When RuCo4NiCu2 (Immm) is calculated with SevenNet-l3i5 (machine-learned potential) (remark: doubtful: the cell and its end members may not have kept one structure), the mixing energy relative to RuNi<sub>5</sub>Cu<sub>2</sub> and RuCo<sub>5</sub>Cu<sub>2</sub> in the Immm structure is 1.408 meV per atom.